Computed values

compound	space group	functional	net spin moment [Bohr magnetons per atom]
Li$_3$AgTe$_2$ (lithium silver telluride)	P$\bar{4}$m2	r2SCAN+rVV10	0.00
NbW$_2$B$_4$ (niobium tungsten boride)	Immm	PBE	0.00